First-principles data

Q: What does r2SCAN+U give for the (11-2) surface plane of Ca2MnSnO6 [P21/c, #14]?
A: The γ_surf is 1.4 J/m².

Task: estimate the DFT (r2SCAN) result for the (110) surface plane of PdTi15Sn4O40 [P-1, #2].
Answer: γ_surf 1.1 J/m²

Task: estimate the r2SCAN+rVV10 result for the (112) surface plane of Ta3Au2 [I4/mmm, #139].
Answer: γ_surf 2.5 J/m²

Q: What does DFT (r2SCAN) give for the (0001) surface of Al3GeSe2 [P31m]?
A: The γ_surf is 0.0 J/m².